First-principles data

Au₂GeMnSe₄ (No. 121)
functional: DFT (PBEsol)
formation energy from the elements: -0.07 eV per atom

O₆Ru₂Sr (No. 162), +0.75% biaxial strain parallel to (112̄0)
functional: DFT (r2SCAN)
strain-induced change in total energy: 0.449 meV/atom
mean biaxial stress (tension positive): 0.896 GPa

AgLiSc₂ (No. 63)
functional: LAK
remark: doubtful: it includes the strain energy of another functional's geometry
formation energy from the elements: 0.01 eV per atom

OPbSnSr₂ (No. 123)
functional: hybrid DFT (HSE06)
volume: 26.3 Å3/atom